the reaction hfac* + NH3* → Hhfac* + NH2* on Rh(100), Hhfac: hexafluoroacetylacetone (enol), hfac: hexafluoroacetylacetonate
functional: harmonic transition-state theory on RPBE//rev-vdW-DF2
log10 of the backward rate constant in s⁻¹ (300 °C, per site at unit coverages): 6.1